Computed values

At the r²SCAN+U level, triclinic MnMgP$_{2}$O$_{7}$ in P$\bar{1}$, triclinic shows a conduction-band density-of-states effective mass of 0.57 mₑ, a CB effective density of states at 300 K of 1.1e+19 per cm³, an energy separation to the next conduction band of the same spin of 0.43 eV, an effective mass (holes) of 19 mₑ, a DOS effective mass m*$_{DOS}$ (holes) of 14 mₑ and an effective density of states in the valence band at 300 K of 1.4e+21 per cm³.

According to r²SCAN+rVV10, monoclinic UCaSr$_{2}$S$_{6}$ in P2$_{1}$/c, monoclinic has a conduction-band density-of-states effective mass of 33 mₑ, a CB effective density of states at 300 K of 4.8e+21 per cm³, an E$_{CB2}$ − E$_{CB1}$ of 0.00 eV, an effective mass (holes) of 3.0 mₑ, a DOS effective mass m*$_{DOS}$ (holes) of 5.1 mₑ and an effective density of states in the valence band at 300 K of 2.9e+20 per cm³.

At the r²SCAN+rVV10 level, triclinic C$_{22}$H$_{30}$O$_{4}$S$_{2}$Si$_{2}$ in P$\bar{1}$, triclinic shows a conduction-band density-of-states effective mass of 9.1 mₑ, a CB effective density of states at 300 K of 6.9e+20 per cm³, an E$_{CB2}$ − E$_{CB1}$ of 0.49 eV, a DOS effective mass m*$_{DOS}$ (holes) of 16 mₑ, an effective density of states in the valence band at 300 K of 1.6e+21 per cm³ and an energy separation between the two highest valence bands of 0.60 eV.

At the r²SCAN+rVV10 level, trigonal MgRbAsI$_{6}$ in P312, trigonal shows a conduction-band density-of-states effective mass of 3.1 mₑ, a CB effective density of states at 300 K of 1.4e+20 per cm³, an E$_{CB2}$ − E$_{CB1}$ of 0.15 eV, an effective mass (holes) of 8.8 mₑ, a DOS effective mass m*$_{DOS}$ (holes) of 16 mₑ and an effective density of states in the valence band at 300 K of 1.5e+21 per cm³.

According to DFT (r2SCAN), orthorhombic Pu$_{2}$LiKS$_{4}$ in Cmcm, orthorhombic has a conduction-band density-of-states effective mass of 1.6 mₑ, a CB effective density of states at 300 K of 5.2e+19 per cm³, an energy separation to the next conduction band of the same spin of 0.00 eV, an energy of the opposite-spin conduction band minimum above the CBM of 0.92 eV, an effective mass (holes) of 0.82 mₑ and a DOS effective mass m*$_{DOS}$ (holes) of 0.48 mₑ.

At the r²SCAN+rVV10 level, triclinic C$_{22}$H$_{22}$Cl$_{2}$S$_{2}$ in P$\bar{1}$, triclinic shows a conduction-band density-of-states effective mass of 4.3 mₑ, a CB effective density of states at 300 K of 2.2e+20 per cm³, an E$_{CB2}$ − E$_{CB1}$ of 0.58 eV, an effective mass (holes) of 4.0 mₑ, a DOS effective mass m*$_{DOS}$ (holes) of 5.3 mₑ and an effective density of states in the valence band at 300 K of 3.1e+20 per cm³.

At the DFT (r2SCAN) level, orthorhombic NaSi$_{2}$O$_{4}$(OH)·H$_{2}$O in Fdd2, orthorhombic shows a conduction-band density-of-states effective mass of 0.50 mₑ, a CB effective density of states at 300 K of 9e+18 per cm³, an E$_{CB2}$ − E$_{CB1}$ of 1.72 eV, an effective mass (holes) of 24 mₑ, a DOS effective mass m*$_{DOS}$ (holes) of 19 mₑ and an effective density of states in the valence band at 300 K of 2.1e+21 per cm³.

According to r²SCAN+U, triclinic Cu$_{2}$Mn$_{3}$CrP$_{6}$O$_{24}$ in P1, triclinic has a conduction-band density-of-states effective mass of 4.7 mₑ, a CB effective density of states at 300 K of 2.6e+20 per cm³, an energy separation to the next conduction band of the same spin of 0.14 eV, an energy of the opposite-spin conduction band minimum above the CBM of 0.49 eV, an effective mass (holes) of 4.0 mₑ and a DOS effective mass m*$_{DOS}$ (holes) of 3.3 mₑ.

At the DFT (r2SCAN) level, trigonal PuRb$_{2}$Cs$_{3}$F$_{9}$ in P$\bar{3}$m1, trigonal shows a conduction-band density-of-states effective mass of 19 mₑ, a CB effective density of states at 300 K of 2.1e+21 per cm³, an energy separation to the next conduction band of the same spin of 0.69 eV, an energy of the opposite-spin conduction band minimum above the CBM of 0.94 eV, a DOS effective mass m*$_{DOS}$ (holes) of 20 mₑ and an effective density of states in the valence band at 300 K of 2.2e+21 per cm³.

At the r²SCAN+U level, MnSeO3 in Pnma shows a conduction-band density-of-states effective mass of 1.4 mₑ, a CB effective density of states at 300 K of 4.4e+19 per cm³, an energy separation to the next conduction band of the same spin of 0.07 eV, an effective mass (holes) of 4.1 mₑ, a DOS effective mass m*$_{DOS}$ (holes) of 8.1 mₑ and an effective density of states in the valence band at 300 K of 5.8e+20 per cm³.

According to DFT (r2SCAN), monoclinic IrK$_{2}$Cs$_{2}$O$_{6}$ in C2/m, monoclinic has a conduction-band density-of-states effective mass of 7.0 mₑ, a CB effective density of states at 300 K of 4.6e+20 per cm³, an energy separation to the next conduction band of the same spin of 0.00 eV, an effective mass (holes) of 16 mₑ, a DOS effective mass m*$_{DOS}$ (holes) of 16 mₑ and an effective density of states in the valence band at 300 K of 1.6e+21 per cm³.

At the r²SCAN+rVV10 level, monoclinic CrK$_{2}$P$_{2}$S$_{7}$ in C2/m, monoclinic shows a conduction-band density-of-states effective mass of 6.5 mₑ, a CB effective density of states at 300 K of 4.1e+20 per cm³, an energy separation to the next conduction band of the same spin of 0.08 eV, an effective mass (holes) of 2.4 mₑ, a DOS effective mass m*$_{DOS}$ (holes) of 4.9 mₑ and an effective density of states in the valence band at 300 K of 2.7e+20 per cm³.

At the DFT (r2SCAN) level, monoclinic Cu$_{2}$Sr$_{2}$S$_{3}$ in C2/m, monoclinic shows a conduction-band density-of-states effective mass of 0.37 mₑ, a CB effective density of states at 300 K of 5.7e+18 per cm³, an E$_{CB2}$ − E$_{CB1}$ of 0.42 eV, an effective mass (holes) of 1.2 mₑ, a DOS effective mass m*$_{DOS}$ (holes) of 3.2 mₑ and an effective density of states in the valence band at 300 K of 1.4e+20 per cm³.

At the r²SCAN+rVV10 level, monoclinic C$_{10}$H$_{8}$ClN$_{3}$O$_{4}$ in P2$_{1}$, monoclinic shows a conduction-band density-of-states effective mass of 10 mₑ, a CB effective density of states at 300 K of 8.4e+20 per cm³, an E$_{CB2}$ − E$_{CB1}$ of 0.00 eV, an effective mass (holes) of 12 mₑ, a DOS effective mass m*$_{DOS}$ (holes) of 9.4 mₑ and an effective density of states in the valence band at 300 K of 7.2e+20 per cm³.

At the DFT (r2SCAN) level, triclinic MnCu$_{6}$La$_{4}$S$_{10}$ in P$\bar{1}$, triclinic shows a conduction-band density-of-states effective mass of 7.0 mₑ, a CB effective density of states at 300 K of 4.6e+20 per cm³, an energy separation to the next conduction band of the same spin of 0.01 eV, an effective mass (holes) of 1.7 mₑ, a DOS effective mass m*$_{DOS}$ (holes) of 1.7 mₑ and an effective density of states in the valence band at 300 K of 5.7e+19 per cm³.

According to r²SCAN+rVV10, tetragonal BiCd$_{2}$I in I$\bar{4}$2d, tetragonal has a conduction-band density-of-states effective mass of 0.041 mₑ, a CB effective density of states at 300 K of 2.1e+17 per cm³, an E$_{CB2}$ − E$_{CB1}$ of 2.25 eV, an effective mass (holes) of 1.3 mₑ, a DOS effective mass m*$_{DOS}$ (holes) of 3.9 mₑ and an effective density of states in the valence band at 300 K of 1.9e+20 per cm³.

At the r²SCAN+rVV10 level, C28H28N2Ni2O14 in P-1 shows a conduction-band density-of-states effective mass of 21 mₑ, a CB effective density of states at 300 K of 2.3e+21 per cm³, an energy separation to the next conduction band of the same spin of 0.85 eV, a DOS effective mass m*$_{DOS}$ (holes) of 21 mₑ, an effective density of states in the valence band at 300 K of 2.4e+21 per cm³ and an energy offset ΔE to the next same-spin valence band of 0.05 eV.

According to DFT (r2SCAN), RbBiClF3 in C2/m has a conduction-band density-of-states effective mass of 1.1 mₑ, a CB effective density of states at 300 K of 2.8e+19 per cm³, an E$_{CB2}$ − E$_{CB1}$ of 0.89 eV, an effective mass (holes) of 9.5 mₑ, a DOS effective mass m*$_{DOS}$ (holes) of 13 mₑ and an effective density of states in the valence band at 300 K of 1.2e+21 per cm³.

According to DFT (r2SCAN), triclinic NpNi$_{2}$Na$_{2}$Se$_{4}$ in P$\bar{1}$, triclinic has a conduction-band density-of-states effective mass of 3.1 mₑ, a CB effective density of states at 300 K of 1.3e+20 per cm³, an energy separation to the next conduction band of the same spin of 0.14 eV, an effective mass (holes) of 2.6 mₑ, a DOS effective mass m*$_{DOS}$ (holes) of 3.9 mₑ and an effective density of states in the valence band at 300 K of 1.9e+20 per cm³.

According to r²SCAN+rVV10, monoclinic MgTl$_{2}$Cs$_{2}$Br$_{6}$ in C2/m, monoclinic has a conduction-band density-of-states effective mass of 1.2 mₑ, a CB effective density of states at 300 K of 3.3e+19 per cm³, an E$_{CB2}$ − E$_{CB1}$ of 0.78 eV, an effective mass (holes) of 1.4 mₑ, a DOS effective mass m*$_{DOS}$ (holes) of 2.1 mₑ and an effective density of states in the valence band at 300 K of 7.8e+19 per cm³.

At the r²SCAN+rVV10 level, orthorhombic PdNaKTe$_{2}$ in Cmc2$_{1}$, orthorhombic shows a conduction-band density-of-states effective mass of 2.2 mₑ, a CB effective density of states at 300 K of 8.3e+19 per cm³, an E$_{CB2}$ − E$_{CB1}$ of 0.16 eV, an effective mass (holes) of 1.1 mₑ, a DOS effective mass m*$_{DOS}$ (holes) of 1.5 mₑ and an effective density of states in the valence band at 300 K of 4.6e+19 per cm³.

At the r²SCAN+rVV10 level, monoclinic PaRbI$_{6}$ in C2/m, monoclinic shows a conduction-band density-of-states effective mass of 29 mₑ, a CB effective density of states at 300 K of 3.8e+21 per cm³, an E$_{CB2}$ − E$_{CB1}$ of 0.13 eV, an effective mass (holes) of 1.1 mₑ, a DOS effective mass m*$_{DOS}$ (holes) of 1.4 mₑ and an effective density of states in the valence band at 300 K of 4.1e+19 per cm³.

At the DFT (r2SCAN) level, rhombohedral Pb$_{3}$LiNa$_{3}$O$_{8}$ in R$\bar{3}$m, rhombohedral shows a conduction-band density-of-states effective mass of 0.33 mₑ, a CB effective density of states at 300 K of 4.8e+18 per cm³, an E$_{CB2}$ − E$_{CB1}$ of 2.05 eV, an effective mass (holes) of 8.8 mₑ, a DOS effective mass m*$_{DOS}$ (holes) of 13 mₑ and an effective density of states in the valence band at 300 K of 1.2e+21 per cm³.

According to r²SCAN+U, rhombohedral Ta$_{3}$MoP$_{6}$O$_{24}$ in R3, rhombohedral has a conduction-band density-of-states effective mass of 7.5 mₑ, a CB effective density of states at 300 K of 5.2e+20 per cm³, an energy separation to the next conduction band of the same spin of 0.00 eV, an energy of the opposite-spin conduction band minimum above the CBM of 0.01 eV, a DOS effective mass m*$_{DOS}$ (holes) of 20 mₑ and an effective density of states in the valence band at 300 K of 2.3e+21 per cm³.